DFT results

Ca₂InLaSi in #107
functional: GGA-PBEsol
average volume per atom: 28 Å³ per atom

Li2MnCl4 in I-42m, spins parallel
functional: GGA-PBEsol
average volume per atom: 23 Å³ per atom